DFT results

AlB2-type TaB2 [P6/mmm] by MS2 -> density of states N(E) averaged over approximately EF ± 0.2 eV 0.336 states/eV per atom, Fermi velocity averaged over the Fermi surface 8.886 10⁵ m/s
CrAu5 [C2/m] by HISS (remark: not the ground state) -> calculated band gap 0.00 eV
NbNi4Ga [C2/m], +2% biaxial strain in the (010) plane by GGA-PBEsol -> average volume per atom 12.2 Å³/atom
CaSn2Se3 [Immm], +0.75% shear strain between [001] and [010] by LDA (remark: without LO-TO splitting) -> highest phonon wavenumber at q = 0 (without LO–TO splitting) 198 1/cm
VIr3Al2 [P4/mmm] by r2SCAN+D3(BJ)-ATM -> average volume per atom 13.4 Å³/atom
Cd2AlBiO6 [R3] by rSCAN -> calculated lowest direct bandgap 1.317 eV
Cs3KLi4O4 [P1] by SevenNet-l3i5 (machine-learned potential) -> G_Hill 5.14 GPa, polycrystalline Young's modulus (Hill) 13.87 GPa, Hill-averaged Poisson ratio 0.349, speed of sound (longitudinal, polycrystalline) 2.794 km/s, transverse wave speed cT in a polycrystalline solid 1.345 km/s, Debye characteristic temperature from elastic data 152.3 K
K2MgH3F [Immm] by LDA -> average volume per atom 14.4 Å³/atom
HfTa3Nb2C6 [P3m1] by MACE-MPA-0 (machine-learned potential) -> average volume per atom 11.4 Å³/atom
Ba2Zn2SiGe [P-6m2] by mBEEF -> density of states N(E) averaged over approximately EF ± 0.2 eV 0.206 states/eV per atom
Zn2TeCl2 [C2/m] by rVV10 -> density of states N(E) averaged over approximately EF ± 0.4 eV 0.149 states/eV per atom
YAuO2 [R-3m] by DD-RSH-CAM -> strong optical absorption onset E_onset at 10 μm⁻¹ 4.473 eV, optical reflectivity at a wavelength of 589 nm 13.91 %, index of refraction at 589 nm 2.190, k at 589 nm 0.000, index of refraction at 193 nm 1.573, k at 193 nm 0.921
GeSi5C6 [P3m1], on the lattice of SnSi5C6 by GW (G0W0@r2SCAN) -> calculated band gap 2.66 eV
HfZrSe2Te2 [P-3m1], -0.5% biaxial strain in the (0001) plane by r2SCAN+rVV10 -> density of states N(E) averaged over approximately EF ± 0.2 eV 0.209 states/eV per atom
Ag2CdGeS3Se [Cm] by r²SCAN (remark: doubtful) -> orientationally averaged effective hole mass (harmonic average) 0.369 m₀
Zn5STe4 [R3m], +1.12% shear strain between [11-20] and [0001] by Stillinger-Weber (force field) -> E_strain 0.242 meV atom⁻¹, tangential stress 0.260 GPa
V2TaCrNb2C6 [C2] by GGA-PBEsol (remark: not the ground state) -> net magnetic moment μ 0.10 μ_B/atom
RhSn2 [I4/mcm] by HISS -> softest optical mode frequency at q = 0 (negative if unstable) 99.86 1/cm
Au2NiGa [P4/mmm] by GGA-PBEsol -> density of states N(E) averaged over approximately EF ± 0.2 eV 0.478 states/eV per atom, Fermi velocity averaged over the Fermi surface 5.050 10⁵ m/s, G_Hill 35.23 GPa, polycrystalline Young's modulus (Hill) 98.80 GPa, elastic stiffness constant C11 225.8 GPa, elastic stiffness constant C12 119.7 GPa
InGaAs2O8 [C2] by r²SCAN -> εs 5.7
Na4SrP2 [R-3m] by GGA-PBEsol (remark: without LO-TO splitting) -> highest phonon wavenumber at q = 0 (without LO–TO splitting) 258 1/cm
MgHgO2 [R-3m], at 16 GPa by HSE (remark: doubtful: two programs disagree under PBEsol) -> average nearest-neighbor distance 1.970 Å
HfMn2S6 [P-3m1] by r2SCAN+rVV10 -> net magnetic moment μ 0.67 μ_B/atom
BaPdF6 [Fm-3m] by GGA-PBEsol (remark: doubtful) -> orientationally averaged effective hole mass (harmonic average) 7.200 m₀
In2CuO4 [I4/mmm] by r²SCAN -> ρ 7.406 g/cm³, average nearest-neighbor distance 1.957 Å, cell parameter a 3.698 Å, unit-cell parameter c 11.71 Å, average distance from the In site to its 9 nearest neighbors 2.512 Å
GaSb (gallium antimonide) by GGA-PBEsol -> κl,avg (300 K) 33.42 W/mK, mean phonon thermal conductivity κph at 300 K, excluding phonon-isotope scattering 34.36 W/mK; vs measured: thermal conductivity = 36 W/(m K) (1.5e+17 carriers per cm³, 300 K, p-type)
BaSr3Mg2P4 [Cm] by sX-LDA -> calculated band gap 1.47 eV
TiCu2Sb [P4/mmm] by r2SCAN+SOC -> average volume per atom 15.3 Å³/atom
Rb2BiSbO4 [C2], +3% uniaxial strain along [100] by r²SCAN (remark: without LO-TO splitting) -> highest phonon wavenumber at q = 0 (without LO–TO splitting) 609 1/cm
Ba3Sc4O9 [R-3m] by TASK -> orientationally averaged effective hole mass (harmonic average) 1.278 m₀
Ta2CoRu5 [I4/mmm] by HISS -> average volume per atom 13.8 Å³/atom
NiP2 (nickel diphosphide) [Pnnm] by LDA -> density of states N(E) averaged over approximately EF ± 0.2 eV 0.237 states/eV per atom